Simulation summary

Rb$_2$NaIrO$_6$ (space group Fm$\bar{3}$m) by SevenNet-0 (machine-learned potential) => min. optical phonon freq. at Γ (imag. as negative) 72.59 cm⁻¹
NbAl3 (space group P4/mmm) by PET-OMAD-S (machine-learned potential) (remark: without LO-TO splitting) => ω$_{max}$(Γ) 328 cm⁻¹
anatase TiO2 (space group I41/amd), +1.5% uniaxial strain along [100], other dimensions held by GGA-PBEsol => static k value 63.4; vs observed: unstrained TiO2 (anatase, I41/amd): static permittivity = 31 (average over directions)
BaLa$_2$Ru (space group R3m) by MS-B86bl => atomic volume 39.5 Å3/atom
Ca3MgAg2 (space group P4/mmm) by AM05 => density of states N(E) averaged over approximately E$_F$ ± 0.2 eV 0.796 states/eV per atom
Mn2OsSi (space group Pmmm) by PBEsol+SOC (remark: doubtful) => net magnetization 0.50 μB/atom
YPtAuAg (space group F222) by GGA-PBEsol => cell length a 5.848 angstrom, b lattice parameter 5.853 angstrom, lattice parameter c 8.473 angstrom, theoretical density 13.48 g cm⁻³, ⟨d$_{NN}$⟩ 2.924 angstrom, Pt–neighbour distance averaged over the 12 closest atoms 2.949 angstrom
WCu$_6$Sn (space group P4/mmm) by HSE => density of states N(E) averaged over approximately E$_F$ ± 0.2 eV 0.251 states/eV per atom
GaB2As2Sb (space group I-4m2) by GGA-PBEsol => theoretical density 5.606 g cm⁻³, ⟨d$_{NN}$⟩ 2.213 angstrom, cell length a 3.675 angstrom, lattice parameter c 15.92 angstrom, mean bond length between the B site and its 4 nearest neighbours 2.210 angstrom
Zr2Pt2GaAs (space group I-42d) by GGA-PBEsol => calculated bandgap energy 1.10 eV
CdZnS$_2$ (space group P$\bar{4}$m2) by HSE => calculated bandgap energy 2.37 eV
rocksalt TlI, with the lattice vectors of TlAt by r²SCAN (remark: without LO-TO splitting) => ω$_{max}$(Γ) 41 cm⁻¹; vs observed: unstrained TlI (CsCl type, Pm-3m): zone-centre TO phonon = 52 cm⁻¹
BeHgZnSe$_3$ (space group Imm2) by PET-OMat-S (machine-learned potential) => E$_f$ -0.51 eV/atom
CO$_2$ (space group Pna2$_1$) by HSE => calculated smallest valence-to-conduction band gap at the same k-point 10.45 eV
Tl$_2$HgSiSe$_4$ (space group I$\bar{4}$2m), at 1 GPa by HSE => cell length a 8.016 angstrom, lattice parameter c 6.737 angstrom, theoretical density 7.314 g cm⁻³, ⟨d$_{NN}$⟩ 2.597 angstrom, d$_{min}$(Hg–first shell) 2.692 angstrom, maximum first-shell bond length around mercury 2.692 angstrom; vs observed: Tl2HgSiSe4 (tetragonal, I-42m) at ambient pressure: a = 8.003, c = 6.688 Å, density = 7.39 g/cm³ (X-ray density)
BaZnGaSn2 (space group I-4m2) by GGA-PBEsol => density of states N(E) averaged over approximately E$_F$ ± 0.2 eV 0.239 states/eV per atom, G$_{Hill}$ 23.23 GPa, polycrystalline Young's modulus (Hill) 59.94 GPa, C11 72.82 GPa, C12 40.17 GPa, C13 31.43 GPa
SrSn$_2$Te$_3$ (space group P$\bar{3}$m1) by HSE => calculated bandgap energy 1.07 eV
K2HfF4Cl2 (space group C2/m) by GGA-PBEsol => static k value 8.0
NbPd (space group P4/nmm) by GGA-PBEsol => density of states N(E) averaged over approximately E$_F$ ± 0.2 eV 0.783 states/eV per atom, average v$_F$ 3.667 10⁵ m/s, C11 226.9 GPa, C12 249.2 GPa, C13 154.8 GPa, C33 298.4 GPa
Ga$_3$AsSb$_2$ (space group P3m1) by r²SCAN => density of states N(E) averaged over approximately E$_F$ ± 0.2 eV 0.021 states/eV per atom, G$_{Hill}$ 37.01 GPa, polycrystalline Young's modulus (Hill) 91.53 GPa, C11 111.6 GPa, C12 32.90 GPa, C13 27.27 GPa
Y$_2$Se$_2$Te (space group Immm) by r²SCAN => calculated smallest valence-to-conduction band gap at the same k-point 2.175 eV
BiSbO$_3$ (space group Pna2$_1$), ε = +3% along [100], all other strain components zero by r²SCAN => ⟨d$_{NN}$⟩ 2.020 angstrom, d$_{min}$(Sb–first shell) 1.967 angstrom, maximum first-shell bond length around antimony 2.016 angstrom
CaAuAg3 (space group I4mm) by GGA-PBEsol => E$_f$ -0.23 eV/atom
MgRhPtAu (space group Pmmm) by SCAN+rVV10 => E$_f$ -0.46 eV/atom